Computed values

formula & symmetry & system & method & remark & result \\
\hline
BaSrFeBiSe6 & F-43m & at 1.5 GPa & GGA-PBE & - & density of states within about 0.2 eV of the Fermi energy 0.855 states/eV per atom; spin polarization near EF -28.62 %; largest local spin magnetic moment μ_spin 2.443 Bohr magnetons \\
NbMo3C2N2 & Pm & -2.4% biaxial strain in the (010) plane, other dimensions held & BLYP & - & density of states within about 0.2 eV of the Fermi energy 0.290 states/eV per atom; energy difference ΔE with respect to the unstrained lattice 32.70 meV per atom; average of the two in-plane principal stresses (tension taken as positive) -20.84 GPa \\
Co2Ni2Cu & R3m & - & r²SCAN & - & density of states within about 0.2 eV of the Fermi energy 0.906 states/eV per atom; spin polarization near EF -70.47 %; largest local spin magnetic moment μ_spin 1.871 Bohr magnetons \\
Ag6GaSb & Pmm2 & -1.5% uniaxial strain along [100] & r²SCAN & - & density of states within about 0.2 eV of the Fermi energy 0.278 states/eV per atom; energy difference ΔE with respect to the unstrained lattice 0.984 meV per atom; tension-positive uniaxial stress -1.047 GPa \\
TaSnSe4 & - & free-standing 2D crystal & GGA-PBEsol & - & density of states within about 0.2 eV of the Fermi energy 0.446 states/eV per atom \\
SrCaZrRuO6 & Pmmm & - & GGA-PBEsol & doubtful & density of states within about 0.2 eV of the Fermi energy 0.426 states/eV per atom; spin polarization near EF 0.72 %; largest local spin magnetic moment μ_spin 0.335 Bohr magnetons \\
Au5Ag2 & R-3m & -0.75% biaxial strain in the (0001) plane & r2SCAN+rVV10 & - & density of states within about 0.2 eV of the Fermi energy 0.266 states/eV per atom \\
TaNb3Si3Ge & Pm & +2.4% uniaxial strain along [001], other dimensions held & r²SCAN & - & density of states within about 0.2 eV of the Fermi energy 0.392 states/eV per atom; energy difference ΔE with respect to the unstrained lattice 8.396 meV per atom; tension-positive uniaxial stress 6.786 GPa \\
Ti3MoSi3Ge & Pm & -3% uniaxial strain along [100] & r²SCAN & - & density of states within about 0.2 eV of the Fermi energy 0.525 states/eV per atom; energy difference ΔE with respect to the unstrained lattice 6.383 meV per atom; tension-positive uniaxial stress -4.568 GPa \\
HFeS2 & Cmcm & at 9 GPa & GGA-PBE & doubtful & density of states within about 0.2 eV of the Fermi energy 0.752 states/eV per atom \\
RuNiAl2 & P4/mmm & -1% biaxial strain in the (001) plane & r²SCAN & - & density of states within about 0.2 eV of the Fermi energy 0.329 states/eV per atom; ⟨vF⟩ 5.591 10⁵ m/s \\
InGaCuO4 & R3m & -0.75% uniaxial strain along [11-20] & GGA-PBE & - & density of states within about 0.2 eV of the Fermi energy 0.313 states/eV per atom; spin polarization near EF -87.76 %; largest local spin magnetic moment μ_spin 0.617 Bohr magnetons; energy difference ΔE with respect to the unstrained lattice 0.246 meV per atom; tension-positive uniaxial stress -0.732 GPa \\